DFT results

H in place of one Ru atom in the top plane of the Ru(0001) surface (H sits at the side of the vacancy, whose formation is included) was studied in rev-vdW-DF2, where its height of H above the clean surface's top atoms equals 0.95 Å, its displacement of H from the lattice site equals 1.98 Å, its distance from H to the nearest Ru equals 1.81 Å, its Bader charge of H equals -0.23 e and its largest displacement of a host atom equals 0.06 Å.
the dissociation of adsorbed CH3CCH2 into adsorbed CH2CCH2 and H on Mo/Si-terminated tetragonal MoSi2(110) was studied in r2SCAN+rVV10//rev-vdW-DF2 (remark: the same calculation in rev-vdW-DF2 missed its lab check), where its activation barrier from the adsorbed reactant equals 0.28 eV.
Within r2SCAN+rVV10, S diffusion in bulk Cu (remark: the same calculation in r2SCAN missed its lab check) is found to have an activation energy including any defect formation of 1.59 eV.
Within DFT (PBEsol), a single adatom of W on the Ta(110) substrate capped with one pseudomorphic Ru layer (remark: the adatom is metastable, as it's lower once it enters or rearranges the surface; the adatom is partly embedded, or the surface buckles under it; the clean slab's structure differs between functionals; the added element's arrangement is assumed) is found to have a distance to the nearest Ru atom (at its lowest site) of 2.40 Å, a height above the clean surface's outermost atom (at its lowest site) of 1.02 Å, a Bader charge (at its lowest site) of 0.33 e and a magnitude of its Hirshfeld spin moment (at its lowest site) of 0.00 μB.
Within r2SCAN ΔSCF on r2SCAN+rVV10 geometries, a C atom (in C5H15N2O3Sn; bonded to 3 H and N; one of 4 alike) of the adsorbed product of the step O-SnMe(NMe2)2* + O3 → O-Sn(NMe2)2(OOOMe)* (earlier: SnMe(NMe2)3 binds at O-H and loses NMe2 as HNMe2) on α-cristobalite SiO2(101) with 4.9 single silanols per nm² (coverage 0.61 per nm²) (remark: its lab check passed, but had no case like this; the product may have lower forms) is found to have a core-level C 1s binding energy (from the vacuum level of the adsorbate-free surface, calibrated to one measured line) of 291.41 eV.
the aqueous cleavage of the Si-Si bond of SiF3-SiH(SiH3)2 (a cluster model of silicon) by water (3 further explicit waters, in pure water, associative path) was studied in r2SCAN-D4/SMD//B3LYP-D4 (remark: this method missed its lab check), where its Gibbs energy barrier at 25 °C (largest rise from the reactants or any minimum reached first) equals 69.0 kJ/mol and its log10 of the Eyring rate per bond in s⁻¹ (25 °C, in pure water) equals 0.7.
The recoil ejection of SiCl2 from the surface of amorphous Si3N4 bearing NH2 and NH, reconstructed and then loaded with 6.9 HCl per square nanometre (SiCl2 launched as a whole along the outward normal, its Si having 2 bonds to surface N and lying 4.09 Å below the outermost atom, 1.16 nm² surface cell, T = 0 K) was studied in r2SCAN molecular dynamics (remark: not checked against measurements; a learned potential made the glass), where its outward kinetic energy left to the SiCl once it has escaped (estimated after a recoil of 28.07 eV) equals 0.66 eV and its outward kinetic energy left to the SiCl2 once it has escaped (estimated after a recoil of 29.05 eV) equals 4.69 eV.
Within r2SCAN meta-GGA, tungsten at the silicon position (W_Si) in zinc-blende Ge0.5Si0.5 (space group F-43m) (ordered approximant, q = -1 defect with 1 unpaired e⁻) (remark: the force constants are rough; sensitive to a small gap between the defect's levels) is found to have an on-site force constant of W (softest direction) of 17.5 eV/Å², an on-site force constant of W (intermediate direction) of 18.5 eV/Å² and an on-site force constant of W (stiffest direction) of 18.5 eV/Å².
Within r2SCAN with HSE06 band edges, Re on Ga's site in Ga7AlAs8 (space group F-43m) (an ordered alloy, on the 4a site with 4 As neighbours at a mean 2.46 Å, with the pure elements as reservoirs) (remark: not checked against measurements) is found to have a formation energy with Fermi level in mid gap of 3.10 eV and a most stable charge with Fermi level in mid gap of 0.00 e.
A pair made of aluminum at the hafnium position and yttrium at the hafnium position (Al_Hf–Y_Hf) in m-HfO2 (charge -1, spin 1/2, about C1 symmetry, nucleus: Hf with 7 O at 2.07 to 2.21 Å, 3.17 Å from the atom with the most spin) was studied in HSE06 hybrid DFT (remark: this charge is never the stable one; the isotropic part lacks core polarization), where its principal ¹⁷⁷Hf hyperfine value (smallest in size) equals -8.02 MHz, its principal ¹⁷⁷Hf hyperfine value (middle in size) equals -8.32 MHz and its principal ¹⁷⁷Hf hyperfine value (largest in size) equals -9.31 MHz.
Within r2SCAN+rVV10//rev-vdW-DF2, the step from cyclo[CCCH2CH2CCHCH2CH2]* and O* (initial state) to cyclo[CCCH2CH2CCCH2CH2]* and OH* (final state) on the Ir(100) facet (remark: the same calculation in rev-vdW-DF2 missed its lab check) is found to have an activation barrier from the separately adsorbed reactants of 1.24 eV.
the reaction TaF5* → TaF4* + F* on Si-terminated TaSi2(10-12) precovered with 3.9 N(CH3)2 per nm² (1.53 nm² cell) was studied in harmonic transition-state theory on r2SCAN+rVV10//rev-vdW-DF2 (remark: the same calculation in rev-vdW-DF2 missed its lab check on clean surfaces' barriers; the layer rearranges into a higher form than its reference, and a lower one may exist; may be too fast, as any rise to the separated fragments isn't counted), where its log10 of the forward rate constant in s⁻¹ (200 °C) equals 2.7, its log10 of the forward rate constant in s⁻¹ (300 °C) equals 4.0, its log10 of the forward rate constant in s⁻¹ (400 °C) equals 5.0 and its log10 of the reaction probability per collision from the gas (300 °C, if the layer doesn't block it) equals -8.7.
Within HISS, Mg on Al's site next to interstitial H in α-Al2O3 (space group R-3c) (net spin 2 μB at charge +2 and 1 μB at charge +1) (remark: it has rearranged away from the named sites; one charge is never the lowest (negative U); this method missed its lab check) is found to have a transition level above valence band (+2/+1) of 1.01 eV and a transition level below conduction band (+2/+1) of 8.44 eV.
SiH2Cl2* → SiHCl2* + H* on Si-terminated RhSi(011) (MnP type, b < a < c) with 10.1 F nm⁻² preadsorbed (cell cross-section 1.58 nm^2) was studied in rev-vdW-DF2 (remark: this method missed its lab check on clean surfaces' barriers; the layer has a lower arrangement that the search missed; the surface itself rearranges; counts from the reactant's rearranged layer; may include a further rebuilding of the surface; it binds differently on the clean surface), where its energy of the transition state less that on the clean surface, both relative to the gas equals 0.16 eV.
The etch step F(g) → F (on the site's neighbour Si), with the surface's Si-Si parted (the first reaction of F• near the Si-Si back bond of (*Ge)(*Si)(*SiF)SiF; Ge in place of one of the site's Si neighbours) on F/Si(100)-(2×1) with F-Si-Si-F dimers (supercell cross-section 1.18 nm²) was studied in r2SCAN+rVV10, where its length of the new Si-F bond in the product equals 1.64 Å.
Nickel at the zirconium position (Ni_Zr) in monoclinic ZrO2 (charge 0, spin 1, about C1 symmetry, nucleus: O with 1 Ni at 2.18 Å and 2 Zr at 2.25 to 2.28 Å, 2.18 Å from the atom with the most spin) was studied in HSE06 hybrid DFT (remark: a lower, rearranged state exists), where its net p spin on the atom (in its PAW sphere) equals 0.754 electrons.